{"formula": "CuCd₂", "sg": "No. 225", "xc": "r²SCAN", "a [Å]": 6.213, "density ρ [g cm⁻³]": 7.988, "mean NN distance [Å]": 2.690, "average distance between Cu and its 8 nearest neighbours [Å]": 2.690}
{"formula": "FeIr₂Cd₃", "sg": "No. 123", "case": "on the lattice of FeIr2Al3", "xc": "GGA-PBEsol", "remark": "without LO-TO splitting", "top zone-centre optical mode [cm⁻¹]": 338}
{"formula": "Sc₂O₂BrI", "sg": "No. 99", "xc": "DFT-LDA", "ΔE_f [eV/atom]": -3.0}
{"formula": "Ba2Cu2In", "sg": "Immm", "xc": "PBEsol+SOC", "DOS within ~0.2 eV of E_F [states/eV per atom]": 0.663}
{"formula": "Mg6AgZn", "sg": "I4/mmm", "xc": "r²SCAN", "DOS within ~0.2 eV of E_F [states/eV per atom]": 0.326}
{"formula": "Cs₃Cu₃As₂", "sg": "No. 166", "xc": "PBEsol+D3", "directionally averaged hole effective mass (harmonic mean) [m0]": 0.913}
{"formula": "Ba3Mg2As4", "sg": "C2/m", "case": "at 4.5 GPa", "xc": "r²SCAN", "a [Å]": 16.72, "length of lattice vector b [Å]": 4.466, "unit-cell edge length c [Å]": 7.094, "density ρ [g cm⁻³]": 5.147, "mean NN distance [Å]": 2.795, "minimum distance from Ba to its nearest neighbors [Å]": 3.215}
{"formula": "Ba₃SiSe₂S₂O", "sg": "No. 8", "xc": "r2SCAN+D3(BJ)-ATM", "⟨ε_∞⟩": 4.483, "static refractive index n(0) averaged over directions": 2.117}
{"formula": "ZnPbF₆", "sg": "No. 148", "case": "+1% uniaxial strain along [1-100]", "xc": "HSE", "calculated direct band gap [eV]": 4.165, "strain energy [meV atom⁻¹]": 0.124, "uniaxial stress σ (positive in tension) [GPa]": 0.274}
{"formula": "W₃V₂C₅", "sg": "No. 187", "xc": "r2SCAN+SOC", "ΔE_f [eV/atom]": -0.2}
{"formula": "Pt6AgSb", "sg": "Fm-3m", "xc": "GGA-PBEsol", "DOS within ~0.2 eV of E_F [states/eV per atom]": 0.743, "modulus of rigidity (Hill average) [GPa]": 57.71, "Young's modulus (Voigt–Reuss–Hill average) [GPa]": 159.9, "C11 [GPa]": 287.3, "C12 [GPa]": 204.2, "C44 [GPa]": 71.97}
{"formula": "ZnAl₂ZrN₄", "sg": "No. 6", "xc": "HSE", "calculated direct band gap [eV]": 3.736}
{"formula": "RbBaAgVSe₄", "sg": "No. 82", "xc": "GGA-PBEsol", "DOS within ~0.2 eV of E_F [states/eV per atom]": 0.440, "DOS spin polarization near E_F [%]": 99.91, "C11 [GPa]": 52.46, "C12 [GPa]": 26.52, "C13 [GPa]": 15.61, "C33 [GPa]": 45.76}
{"formula": "Ga₄SiGeSe₂", "sg": "No. 82", "xc": "GGA-PBEsol", "remark": "doubtful", "⟨ε_∞⟩": 14.15, "static refractive index n(0) averaged over directions": 3.762}
{"formula": "MgAl2GeN4", "sg": "I-42m", "xc": "WC", "volume [Å3/atom]": 11}
{"formula": "Al₂SbAs", "sg": "No. 115", "xc": "r²SCAN", "calculated band gap [eV]": 1.1}